Simulation summary

| crystal | space group | case | theory | remark | result |
|---|---|---|---|---|---|
| Ti2PtS4Se2 | C2/m | on the lattice of Sn2PtS4Se2 | rVV10 | without LO-TO splitting | highest optical phonon frequency at Γ 325 1/cm |
| Mg2Zn3S4Se | I-4m2 | - | vdW-DF2 | - | mean atomic volume 23.1 A^3/atom |
| MgY₃N | Pmmm | - | PET-OMat-S (machine-learned potential) | - | G_VRH 33.13 GPa; Young's modulus E in the Hill approximation 83.09 GPa; Poisson's ratio (Voigt–Reuss–Hill average) 0.254; vL (polycrystal) 4.848 km/s; transverse elastic wave velocity in the polycrystal 2.785 km/s; θD from the mean sound velocity 320.5 K |
| NiCu₂Si | I4/mmm | - | vdW-DF3-opt2 | without LO-TO splitting | highest optical phonon frequency at Γ 280 1/cm |
| Cs₂MgSnTe₄ | I-42m | - | r2SCAN | - | mean atomic volume 40.3 A^3/atom |
| Ni2ZrTiO6 | R3 | - | PET-OMat-S (machine-learned potential) | - | transverse elastic wave velocity in the polycrystal 3.793 km/s; θD from the mean sound velocity 566.8 K |
| InBSb₂ | P-4m2 | - | HSE12s | - | computed bandgap 0.00 eV |
| CdHgZn3Se5 | R3m | - | PET-OMAD-S (machine-learned potential) | - | mean atomic volume 24.7 A^3/atom |
| SrNiAuZn₂ | Cmcm | - | r2SCAN | - | density 8.137 g/cm3; mean nearest-neighbor separation 2.613 Å; a-axis lattice constant 6.127 Å; b-axis lattice constant 10.52 Å; c 6.003 Å; avg. distance from Au to its 5 NNs 2.636 Å |
| CdIn₄P₄Se | R3m | - | PBEsol | - | mh* (harmonic average over directions) 0.118 m_e; G_VRH 28.13 GPa; Young's modulus E in the Hill approximation 73.53 GPa; single-crystal elastic constant C11 107.8 GPa; single-crystal elastic constant C12 43.92 GPa |
| Hf₂TiInC | P4/mmm | - | PET-OMat-S (machine-learned potential) | - | single-crystal elastic constant C44 75.37 GPa; Poisson's ratio (Voigt–Reuss–Hill average) 0.270; vL (polycrystal) 4.916 km/s; transverse elastic wave velocity in the polycrystal 2.760 km/s; θD from the mean sound velocity 352.9 K |
| MgGeP₂ | I-42d | ε_biax = +1% in the (100) plane | PBEsol | - | E_strain 1.260 meV atom⁻¹; average in-plane stress (tensile positive) 0.912 GPa |